At the r2SCAN level, O in an interstitial site at the Σ5 (310)[001] symmetric tilt grain boundary of fcc Cu (uniaxial tensile strain along the GB normal at 0 K with fixed transverse dimensions, one oxygen atom per 0.20 nm² of GB, bicrystal of 40 sites, 3.6 Å wide at its narrowest, 12 Å between GBs, strain measured from the undoped bicrystal's length) (remark: not fully relaxed) shows a maximum void radius under 24% tensile strain, atomic radii not subtracted of 3.0 Å and a largest lateral slip between neighbouring atoms at 24% strain of 1.5 Å.